| Compound | Space group | Case | Method | Remark | Electronic DOS in a window of about ±0.2 eV centered on the Fermi energy [states/eV per atom] |
|---|---|---|---|---|---|
| CdO | Fm-3m | 4 GPa | GGA-PBEsol | doubtful | 0.043 |